Crystal  Symmetry  Functional  L* value  Redness (a*)  Color parameter b*  Chroma C*
L12 TiPd3  Pm-3m  r2SCAN  86  -1  10  10
LaPt2Ga2  I4/mmm  r2SCAN  73  10  9  14
PdCuAuZn  F-43m  r2SCAN  83  1  13  13
ScHf3Pt12  P4/mmm  r2SCAN  79  5  -3  6